DFT results

1. Sc2CoPt3Ag2 (No. 69): DFT-r2SCAN calculated Eg 0.00 eV